First-principles data

At the HSE06@PBE level, a sheet of Bi2Sb2SeTe5 (space group Pm) (1 layer) (remark: doubtful) shows an electron affinity of 4.10 eV. At the HSE06 level, the 2H-ScCuO2(11-20) surface (space group P63/mmc) (4.9 Å thick film) shows an electron affinity of 1.67 eV. According to HSE06@PBE, the defect stannite ZnIn2Se4(101) surface (10.2 Å thick film) has an electron affinity of 4.49 eV. According to HSE06@PBE, a (100) film of InGaAlAs3 (about 8 Å thick ({100} on the underlying tetragonal axes), with P for the outermost As) has an electron affinity of 3.86 eV. According to revPBE+D3(BJ), an atomically thin sheet of SnSeS (space group P1) (2-layer) (remark: doubtful) has an electron affinity of 5.21 eV. At the RPBE+D3 level, the chalcopyrite CuGaTe2(110) surface (8.5 Å thick film) shows an electron affinity of 3.73 eV. According to LDA, an atomically thin sheet of WMo2S6 (space group Cm) (1 ML) has an electron affinity of 4.37 eV. At the PBE level, the GaAlN2(11-20) surface (space group P3m1) (7.9 Å thick film) shows an electron affinity of 3.63 eV.